V2Pd2GeSi in Pmc21; r2SCAN+D3(BJ)-ATM; density of states N(E) averaged over approximately E_F ± 0.4 eV 0.668 states/eV per atom; spin polarization near E_F 23.72 %; maximum spin magnetic moment on a single atom 1.419 μB